Calculated properties

Crystal  Symmetry  Case  Method  Remark  Result
Heusler TiCo2Sn  Fm-3m  (110) surface, 4.2 Å film  DFT-LDA  -  net magnetization 0.00 μB/atom
monoclinic Ga₆Ag₅Mg  C2/m  (010) facet, t_film = 13.2 Å  HSE06 hybrid DFT  doubtful: it includes the strain energy of another functional's geometry  surface formation energy 0.71 J/m2
tetragonal RhIrLaSb₂  P4/nmm  -  HSE06 hybrid DFT  doubtful: it includes the strain energy of another functional's geometry  E_form -0.98 eV per atom
trigonal AgYS₂  P3m1  -  PET-OMat-S (machine-learned potential)  without LO-TO splitting  highest optical phonon frequency at Γ 306 cm-1
In4Ga3BSb8  P3m1  -  DFT-LDA  -  electronic DOS in a window of about ±0.4 eV centered on the Fermi energy 0.086 states/eV per atom; energy of mixing ΔE_mix (reference states: InBSb₂ and InGaSb₂, both in space group P3m1) -3.650 meV/atom
tetragonal ScAsTe  P4/nmm  (100) facet, t_film = 9.7 Å  r2SCAN meta-GGA  -  workfunction 4.76 eV
monoclinic Mo₃W₃TaN₇  Cm  neutral tungsten vacancy (site 1 of 3), supercell of 42 atoms  r2SCAN meta-GGA  -  average nearest-neighbor outward relaxation at the defect site 0.069 Å; largest atomic shift in the host crystal 0.119 Å
monoclinic TaTiC₂  P2/m  tungsten replacing titanium (site 2 of 2), 1/6 substitution  SOGGA  doubtful: it includes the strain energy of another functional's geometry  substitution energy 1.97 eV
tetragonal Zn₂Ag₅Ca₂  P4/mmm  -  WC  -  electronic DOS in a window of about ±0.4 eV centered on the Fermi energy 0.384 states/eV per atom
tetragonal MnZr₅Sb₂  I4/mcm  -  DFT (PBEsol)  without LO-TO splitting  highest optical phonon frequency at Γ 252 cm-1
GaCr₂C MAX phase  -  gold replacing gallium, 1/8 substitution  HISS  -  electronic DOS in a window of about ±0.4 eV centered on the Fermi energy 0.260 states/eV per atom; spin polarization P close to the Fermi level -21.30 %; total spin magnetic moment of the cell 37.51 μ_B; largest single-site spin moment (m_max) 2.530 μ_B
monoclinic BiSb₅SeTe₈  Cm  -  mBEEF  -  reciprocal of the direction-averaged inverse hole effective mass 0.181 m0